Compound & Symmetry & Theory & Valence-band spin-orbit splitting Δ$_{SO}$ [eV] \\
\hline
magnesium bromide (MgBr$_2$) & P-3m1 & r²SCAN + SOC & 0.55 \\